DFT results

DFT-r2SCAN run on Zr substituting for Cu at the Σ5 (310)[001] symmetric tilt grain boundary in θ-CuAl2, substituting for Cu 1.4 Å from the boundary plane, one solute atom per 0.91 nm² (remark: not checked against measurements; a lower, rearranged form isn't counted; may depend strongly on the coverage) finished: segregation energy from a substitutional site in bulk CuAl2 (negative if bound) = -1.41 eV